Simulation summary

H-covered Si(001)-2×1 with rebonded SB steps, reaction SiCl4(g) + H* → SiCl3* + HCl(g) (exchange with a surface group; the two bonds swap partners) at a surface Si atom that is rebonded to a step, 4.73 nm² cell by transition-state theory on r2SCAN+rVV10 (remark: not checked against measurements; a lower path may exist) → log rate (base 10, s⁻¹ per free site) with the gas at 1 Torr as the initial state, at 400 °C -9.9, log rate (base 10, s⁻¹ per free site) with the gas at 1 Torr as the initial state, at 600 °C -6.9, log rate (base 10, s⁻¹ per free site) with the gas at 1 Torr as the initial state, at 800 °C -5.0, log rate (base 10, s⁻¹ per free site) with the gas at 1 Torr as the initial state, at 1000 °C -3.6, log10 of the rate constant in s⁻¹ from the adsorbed state at 400 °C -1.5, log10 of the rate constant in s⁻¹ from the adsorbed state at 600 °C 1.9